First-principles data

La4O4Se2S (Amm2, no. 38); r2SCAN; εs: 24
SrMnSi2O6 (C2/c, no. 15); r2SCAN+U; root mean square displacement (RMSD) of Sr along the crystallographic a axis at 298 K: 0.109 Å; u_rms(Sr) along b at 298 K: 0.074 Å; root-mean-square displacement of strontium along the c axis at 298 K: 0.089 Å; root mean square displacement (RMSD) of Mn along the crystallographic a axis at 298 K: 0.084 Å; u_rms(Mn) along b at 298 K: 0.078 Å; root-mean-square displacement of manganese along the c axis at 298 K: 0.075 Å
LaAuSb2 (P4/nmm, no. 129); r2SCAN; Tc with μ* = 0.10: 0.47 K; Tc with μ* = 0.16: 0.00 K
BaSrMgAs2 (Cmc21); r2SCAN and r2SCAN+rVV10; ε∞: 7.75; vibrational part of the static dielectric constant: 7.14; real part of the refractive index: 2.78; birefringence: 0.017; below-bandgap Fresnel reflectance: 0.222; clamped-ion polarisability: 24.9 Å³ per formula unit
Gd3CuSnS7 (P63, no. 173); r2SCAN and HSE06; ε∞: 6.67; vibrational part of the static dielectric constant: 8.43; real part of the refractive index: 2.58; birefringence: 0.022; below-bandgap Fresnel reflectance: 0.195; clamped-ion polarisability: 40.9 Å³ per formula unit
magnesium metasilicate ilmenite, at 300 kelvin; r2SCAN; median free path ℓ of the phonons that carry heat: 52 nm; median vg of heat-carrying phonons: 5.8 km s⁻¹; median phonon lifetime (heat-carrying modes): 7.4 ps
SrFeSn(PO4)3 (R-3, no. 148); r2SCAN+U (remark: has imaginary modes); lowest phonon frequency ω_min (imaginary shown as negative): -37 1/cm; maximum phonon frequency: 1237 1/cm; highest zone-centre LO frequency: 1237 1/cm
colquiriite-type LiCaGaF6; r2SCAN; calculated Eg: 7.7 eV